First-principles data

r2SCAN run on Pb3TeZr5 (#193), relaxed using the r2SCAN functional finished: product ρλ of resistivity and mean free path (constant mean free path, along a) = 55.4 ×10⁻¹⁶ Ω m², product ρλ of resistivity and mean free path (constant mean free path, along c) = 30.9 ×10⁻¹⁶ Ω m², product ρλ of resistivity and mean free path (constant mean free path, from the conductivity's mean over directions) = 43.8 ×10⁻¹⁶ Ω m²
LAK run on EuGe2-type CaSi2 (P-3m1), r2SCAN structure finished: product ρλ of resistivity and mean free path (constant mean free path, along a) = 39.1 ×10⁻¹⁶ Ω m², product ρλ of resistivity and mean free path (constant mean free path, along c) = 69.6 ×10⁻¹⁶ Ω m², product ρλ of resistivity and mean free path (constant mean free path, from the conductivity's mean over directions) = 45.8 ×10⁻¹⁶ Ω m²
PBEsol run on Cu5Sn2Te7 (#5), r2SCAN-optimized geometry with lattice parameters b < c < a (remark: without dispersion, so weakly bound layers or chains may lie too far apart) finished: product ρλ of resistivity and mean free path (constant mean free path, from the conductivity's mean over directions) = 43.0 ×10⁻¹⁶ Ω m²
r2SCAN + spin-orbit coupling run on Ru4Sn6Y (#121), relaxed using the r2SCAN functional finished: product ρλ of resistivity and mean free path (constant mean free path, along a) = 44.0 ×10⁻¹⁶ Ω m², product ρλ of resistivity and mean free path (constant mean free path, along c) = 33.9 ×10⁻¹⁶ Ω m², product ρλ of resistivity and mean free path (constant mean free path, from the conductivity's mean over directions) = 40.0 ×10⁻¹⁶ Ω m²
LAK run on Zr2PdSb3 (P-4m2), r2SCAN structure finished: product ρλ of resistivity and mean free path (constant mean free path, along a) = 14.8 ×10⁻¹⁶ Ω m², product ρλ of resistivity and mean free path (constant mean free path, along c) = 80.0 ×10⁻¹⁶ Ω m², product ρλ of resistivity and mean free path (constant mean free path, from the conductivity's mean over directions) = 20.3 ×10⁻¹⁶ Ω m²
r2SCAN + spin-orbit coupling run on La7Os4C9 (C2/m), r2SCAN structure, axes b < c < a finished: product ρλ of resistivity and mean free path (constant mean free path, from the conductivity's mean over directions) = 65.4 ×10⁻¹⁶ Ω m²
r2SCAN + spin-orbit coupling run on AlLuPd (#189), relaxed using the r2SCAN functional finished: product ρλ of resistivity and mean free path (constant mean free path, along a) = 17.9 ×10⁻¹⁶ Ω m², product ρλ of resistivity and mean free path (constant mean free path, along c) = 7.77 ×10⁻¹⁶ Ω m², product ρλ of resistivity and mean free path (constant mean free path, from the conductivity's mean over directions) = 12.5 ×10⁻¹⁶ Ω m²
r2SCAN run on BCLuNi (#129), relaxed using the r2SCAN functional finished: product ρλ of resistivity and mean free path (constant mean free path, along a) = 25.7 ×10⁻¹⁶ Ω m², product ρλ of resistivity and mean free path (constant mean free path, along c) = 20.1 ×10⁻¹⁶ Ω m², product ρλ of resistivity and mean free path (constant mean free path, from the conductivity's mean over directions) = 23.5 ×10⁻¹⁶ Ω m²